According to DD-r2SCAN, Os on Ga's site in beta-Ga2O3 (C2/m) (on the Ga site with 6 O neighbours at a mean 2.00 Å, net spin 3 μB at charge +2 and 2 μB at charge +1) has a mass-weighted displacement ΔQ between charge states +2 and +1 of 1.52 amu^½ Å and a max. atomic displacement, +2/+1 of 0.10 Å.
According to r2SCAN+rVV10, the removal of one surface atom as ZrO2(g) on initially clean ZrN(100) with 9.5 nm⁻² N exchanged for O (lateral cell area of 0.84 nm²) (remark: not checked against measurements; an upper bound) has a lowest removal energy found among the sites, with any ligands supplied by the surface of 9.39 eV.